Calculated properties

Within DFT (r2SCAN), In5CoYb (P4/mmm) is found to have a mean Bader basin volume (Yb) of 16.7 Å³, a mean Bader basin volume (Co) of 15.9 Å³ and a mean Bader basin volume (In) of 24.3 Å³.
Within DFT (r2SCAN), Al3Cu2NiZrY2 (Amm2) is found to have a mean Bader basin volume (Y) of 15.4 Å³, a mean Bader basin volume (Zr) of 16.1 Å³, a mean Bader basin volume (Ni) of 25.2 Å³, a mean Bader basin volume (Cu) of 23.0 Å³ and a mean Bader basin volume (Al) of 14.3 Å³.
Within r2SCAN+U+rVV10, RbCuMoCl6 (C2) is found to have a mean Bader basin volume (Rb) of 28.4 Å³, a mean Bader basin volume (Cu) of 10.6 Å³, a mean Bader basin volume (Mo) of 14.0 Å³ and a mean Bader basin volume (Cl) of 29.9 Å³.
SnZnSb2 (P-4m2) was studied in r2SCAN+rVV10, where its mean Bader basin volume (Zn) equals 18.9 Å³, its mean Bader basin volume (Sn) equals 30.3 Å³ and its mean Bader basin volume (Sb) equals 37.5 Å³.
InScMnS3 (Pnma) was studied in DFT (r2SCAN), where its mean Bader basin volume (Mn) equals 12.8 Å³, its mean Bader basin volume (Sc) equals 10.2 Å³, its mean Bader basin volume (In) equals 24.2 Å³ and its mean Bader basin volume (S) equals 26.7 Å³.
BaFrPSe4 (P2_1/m) was studied in r2SCAN+rVV10, where its mean Bader basin volume (Fr) equals 43.6 Å³, its mean Bader basin volume (Ba) equals 27.2 Å³, its mean Bader basin volume (P) equals 14.5 Å³ and its mean Bader basin volume (Se) equals 36.8 Å³.
Ni12YB6 (Cmc2_1) was studied in DFT (r2SCAN), where its mean Bader basin volume (Y) equals 14.8 Å³, its mean Bader basin volume (Ni) equals 10.6 Å³ and its mean Bader basin volume (B) equals 7.8 Å³.
Within DFT (r2SCAN), ordered BaIn0.5Ga2Al1.5 (P-4m2) is found to have a mean Bader basin volume (Ba) of 26.6 Å³, a mean Bader basin volume (In) of 25.4 Å³, a mean Bader basin volume (Ga) of 26.8 Å³ and a mean Bader basin volume (Al) of 16.6 Å³.
K3LiPb3O8 (R-3m) was studied in DFT (r2SCAN), where its mean Bader basin volume (K) equals 18.8 Å³, its mean Bader basin volume (Li) equals 3.4 Å³, its mean Bader basin volume (Pb) equals 14.4 Å³ and its mean Bader basin volume (O) equals 16.1 Å³.
Within r2SCAN+rVV10, AuAsO2 (C2) is found to have a mean Bader basin volume (Au) of 27.1 Å³, a mean Bader basin volume (As) of 11.4 Å³ and a mean Bader basin volume (O) of 15.1 Å³.
AlNi2Ti2Sb (I-42d) was studied in DFT (r2SCAN), where its mean Bader basin volume (Ti) equals 11.0 Å³, its mean Bader basin volume (Ni) equals 20.8 Å³, its mean Bader basin volume (Al) equals 9.4 Å³ and its mean Bader basin volume (Sb) equals 24.4 Å³.
RhCrTi2 (P4/mmm) was studied in DFT (r2SCAN), where its mean Bader basin volume (Ti) equals 10.2 Å³, its mean Bader basin volume (Cr) equals 15.8 Å³ and its mean Bader basin volume (Rh) equals 21.4 Å³.